## (-111)-oriented monoclinic HfO₂ after surface hydroxylation (2.3 × 10¹⁴ terminal and 2.3 × 10¹⁴ bridging OH groups/cm²), surface O atom (bonded to 2 H and Hf; donating an H bond to O; 0.1 Å above the adsorbate-free surface's top heavy atom) beside intact adsorbed HfBr4, 0.76 nm⁻² coverage
HSE06 ΔSCF on r²SCAN+rVV10 geometries results
remark: its lab check passed, but had no case like this; at best metastable, as a reacted form is lower; a bond of the surface opens
oxygen 1s ionisation energy referred to the adsorbate-free surface's vacuum level after calibration against a single measured line: 538.86 eV
O 1s chemical shift referenced to the substrate's own O 1s line: 3.66 eV